{"compound": "IrTi4Zn3", "space_group": "Pmmm", "method": "r²SCAN", "remark": "doubtful: it relaxed to a cell whose proportions differ from the given one's by over 8%", "density of states within about 0.2 eV of the Fermi energy [states/eV per atom]": 0.668, "GH [GPa]": 44.59, "E_Hill [GPa]": 121.5, "Poisson's ratio (Hill)": 0.362, "longitudinal sound velocity vl (polycrystalline) [km/s]": 5.082, "S-wave velocity of the polycrystalline material [km/s]": 2.364}
{"compound": "BeAs2", "space_group": "C2/c", "method": "r²SCAN", "directionally averaged hole effective mass (harmonic mean) [mₑ]": 0.194}
{"compound": "Mg2GdAg", "space_group": "I4/mmm", "method": "PBEsol+U+SOC", "magnetic moment [μB per atom]": 0.00}
{"compound": "CuFe3Ni7Pt", "space_group": "Pmmm", "method": "PET-OMat-S (machine-learned potential)", "cell volume per atom [Å³ per atom]": 11.6}